Calculated properties

Formula; Case; Method; Remark; Energy of reaction from the separated gas molecule and glass, negative when energetically favored [eV]
hydrogen-free silicon oxycarbide glass with 9 atomic percent carbon (simulated as Si₄₂C₁₀O₆₄); reaction Si-C + HCl → Si-Cl + H-C of one molecule with one Si-C bond, at one 1.97 Å bond picked for a low transition state, with the attacked Si bonded to 2 O and 2 C, and the leaving C to 4 Si at angles of 84°, 104° and 129° to the bond; r2SCAN on r2SCAN+rVV10 geometries; "the same calculation in r2SCAN+rVV10 missed its lab check on reaction energies; the glass is a bond-switching model"; 0.53